Calculated properties

When ScCu4In [F-43m] (+0.8% uniaxial strain along [001]) is calculated with r²SCAN, the volume per atom is 14.4 Å³/atom.